crystal & symmetry & functional & remark & total magnetic moment per atom [μB per atom] \\
\hline
HfN2Ti2 & R-3m, No. 166 & r²SCAN & - & 0.00 \\
SnTe4Zr & Cmc21, No. 36 & r²SCAN+rVV10 & - & 0.00 \\
thallium magnesium fluoride fluoroperovskite & - & r²SCAN & - & 0.00 \\
La6UO12 & R-3 & HSE & - & 0.00 \\
B2Co3Sc & P6/mmm, No. 191 & r²SCAN & - & 0.00 \\
t-hafnium oxide & - & r²SCAN+rVV10 & - & 0.00 \\
Co2MnSn3 & Cmmm, No. 65 & r²SCAN & - & 0.00 \\
BCTh & P4122, No. 91 & r²SCAN & - & 0.00 \\
AlGaTe4Zn & I-4, No. 82 & r²SCAN+rVV10 & - & 0.00 \\
LaPS & Pnma & r²SCAN & - & 0.00 \\
B2Ba2CaO6 & C2/m, No. 12 & r²SCAN & - & 0.00 \\
Ag2BaSiTe4 & I222, No. 23 & r²SCAN+rVV10 & - & 0.00 \\
NTiV2 & P4/nmm, No. 129 & r²SCAN & - & 0.00 \\
TlSr2YCu2O7 & P4/mmm & r²SCAN & - & 0.00 \\
orthorhombic calcium titanate & Pnma, No. 62 & HSE & - & 0.00 \\
CrDy3S6 & Pnnm, No. 58 & r²SCAN & 4f moments left out; the magnetic order is undecided & 0.30 \\
Fe5Si3Zr & P63/m, No. 176 & r²SCAN & the magnetic order is undecided & 0.28 \\
SrYScTe4 & Pnma & r²SCAN+rVV10 & - & 0.00 \\
CdK2Sb2Sr & Pmc21, No. 26 & r²SCAN & - & 0.00 \\
FeCo2B & Pnma & r²SCAN & - & 1.39 \\
CaFeLiN2 & P21/c, No. 14 & r²SCAN & - & 0.00 \\
TaS (tantalum monosulfide) & R-3m, No. 166 & r²SCAN+rVV10 & - & 0.00 \\
Ba2O5Se & I4mm, No. 107 & r²SCAN & - & 0.00 \\
N6Ta3Y & P21/m, No. 11 & r²SCAN & - & 0.00 \\
K2O7SrTa2 & I4/mmm, No. 139 & r²SCAN & - & 0.00 \\
Ni10P3Zn & P-3m1, No. 164 & r²SCAN & - & 0.00 \\
Mg3PdY & P21/m, No. 11 & r²SCAN & - & 0.00 \\
I8K2Sr3 & C2/m, No. 12 & r²SCAN+rVV10 & - & 0.00 \\
PdScSn & P-62c, No. 190 & r²SCAN & - & 0.00 \\
La2N3Ti & Immm, No. 71 & r²SCAN & - & 0.00 \\
ordered Mg0.75Hg0.25Te & P-43m, No. 215 & r²SCAN+rVV10 & - & 0.00 \\
Ir5Y6 & I4/mmm, No. 139 & r²SCAN & - & 0.00 \\